ZrNi<sub>4</sub>P<sub>2</sub> in P4<sub>2</sub>/mnm, Zr-site Hf (HfZr), 1 in every 4 substituted; HSE06 (remark: doubtful: the average over energy may be far from the value at the Fermi level itself, and can even change the other way); density of states within about 0.4 eV of the Fermi level 0.478 states/eV per atom